Within transition-state theory with Eckart tunneling on CCSD(T)//ωB97X-D3(BJ), the gas-phase ligand-exchange reaction SnH₃(CH₃) + SiH₄ → SnH₄ + SiH₃CH₃ (remark: not checked against measurements; its basis overbinds saddles with such heavy atoms, so the barrier is probably too low) is found to have a log10 rate constant (cm3 molecule-1 s-1, 100 °C, high-P limit) of -52.1, a log10 rate constant (cm3 molecule-1 s-1, 200 °C, high-P limit) of -43.8, a log10 rate constant (cm3 molecule-1 s-1, 300 °C, high-P limit) of -38.3 and a log10 rate constant (cm3 molecule-1 s-1, 400 °C, high-P limit) of -34.5.
Within PBEsol, polar orthorhombic (Pca21) ZrO2 with Sr on 6.25% of the cation sites and Nb on 12.5% of the cation sites (stress-free, one quasi-random Zr26Nb4Sr2O64 cell) (remark: not checked against measurements) is found to have a Hill-averaged bulk modulus of 187 GPa and a G_VRH of 88 GPa.